We ran LAK on r²SCAN geometries on an In atom (bonded to 6 O at 2.11 to 2.37 Å) in a-InGaZnO<sub>4</sub> at a low density of 5.24 g/cm³ (quenched, defect-free, sample ID 1) (remark: such values missed their lab check, which had only other elements; a learned potential made the glass) and found that its ¹¹⁵In quadrupole coupling C_Q (eQV_zz/h) is -140 MHz.